{"compound": "Ni₅RhZn₆", "space_group": "Cmmm", "method": "r²SCAN", "principal EFG component Vzz at the Rh site [×10²¹ V/m²]": -1.66, "asymmetry parameter η of the Rh EFG tensor": 0.78}
{"compound": "YW₄O₁₂", "space_group": "Fmmm", "method": "HSE06", "calculated band gap [eV]": 0.0}